With r²SCAN with HSE06 band edges, we obtain for an O vacancy (V_O) in Lu₂WO₆ (P2/c, no. 13) (Wyckoff position 4g (0.35, 0.03, 0.07), chemical potential limit giving the lowest defect formation energy) (remark: further charges may be stable) a formation energy with Fermi level in mid gap of -0.42 eV. Calculations on a (100)-oriented surface of LaCF (C2/m, no. 12) (outermost layer La, subsurface F) with r²SCAN yield a work function of 2.95 eV. Calculations on a (201̄)-oriented surface of FeHC₅O₄ (C2/m, no. 12) (outermost layer O, subsurface O and Fe₂H₂C₁₀O₄) with r²SCAN yield a work function of 4.53 eV. Calculations on Al replacing Zr (Al_Zr) in HfZr₃O₈ (I4̄2m, no. 121) (Wyck. 2b, frac. coords. 0 0 0.5) with r²SCAN with HSE06 band edges yield a unpaired electrons (charge +3) of 0.00, a unpaired electrons (charge +2) of 1, a unpaired electrons (charge +1) of 0.00 and a unpaired electrons (charge -1) of 0.00.